Simulation summary

r2SCAN run on MgCd3S2TeSe (space group Cm) finished: hole mass (harmonic mean over directions) = 0.389 m_e, highest zone-centre vibration of the computed cell = 319.7 cm⁻¹, energy of mixing from MgCd3S2Se2 and MgCd3S2Te2 in the Fmm2 structure = 1.674 meV/atom
HSE06 run on Cd4Hg2SSe5 (space group #156) finished: theoretical smallest direct gap = 0.796 eV
MACE-MPA-0 (machine-learned potential) run on LiLa2AuO2Te2 (space group P-4m2), -0.75% biaxial strain in the (001) plane finished: volume = 21.7 Å³/atom
HSE06+D3 run on GaSCl (space group P21/m) finished: lowest optical phonon at the zone centre (negative if imaginary) = 59.77 cm⁻¹
TM run on Ru3RhSn8 (space group P422) finished: volume = 19.2 Å³/atom
r²SCAN+rVV10 run on TiIr4Al5 (space group P4/mmm) finished: density of states within about 0.2 eV of the Fermi level = 0.279 states/eV per atom
PET-OMat-S (machine-learned potential) run on Ni2AuIn (space group P4/mmm) finished: shear modulus (Hill average) = 55.19 GPa, Young's modulus (Hill average) = 146.7 GPa, elastic constant C11 = 213.9 GPa, elastic constant C12 = 96.23 GPa, elastic constant C13 = 122.7 GPa, elastic constant C33 = 173.9 GPa
HSE06 run on In3Ga2P2Sb3 (space group #160), uniaxial [0001] strain of -0.5% finished: volume = 28.8 Å³/atom
HSE06 run on ordered Mg0.5Cd0.5Te (space group #26) finished: theoretical band gap = 2.38 eV
r2SCAN run on MgAg2Te2 (space group #164) finished: elastic constant C13 = 35.28 GPa, elastic constant C33 = 98.58 GPa, elastic constant C44 = 26.99 GPa, Poisson's ratio (Hill average) = 0.324, longitudinal speed of sound in a polycrystal = 3.532 km/s, transverse speed of sound in a polycrystal = 1.803 km/s
PBEsol run on iron(III) niobate (space group #30) (remark: not the ground state) finished: lowest optical phonon at the zone centre (negative if imaginary) = 119.8 cm⁻¹
mBEEF run on ordered Sn0.5Si2.5N4 (space group #6) finished: formation energy = -0.92 eV/atom